Simulation summary

With r²SCANh, we obtain for Mg12Sb6ON17 (space group P1) an enthalpy of formation of -0.59 eV/atom.
With DFT (r2SCAN), we obtain for a (10-10)-oriented ScZrBi2 surface (space group P-3m1) (remark: on (10−10), with the saddle 0.18 eV below the gas) a r2SCAN activation energy for NH3 dissociation from the gas phase of 0.00 eV.
With r²SCAN+rVV10, we obtain for ZrSn2Te4 (space group Pbam) an enthalpy of formation of -0.56 eV/atom.
Calculations on BaBiO3 (space group P-1) with DFT-PBEsol yield a calculated density of 7.17 g/cc and a decomposition energy (negative if stable) of 84 meV atom⁻¹. When BaBiO3 (orthorhombic) is measured, the density is 7.88 g/cm³.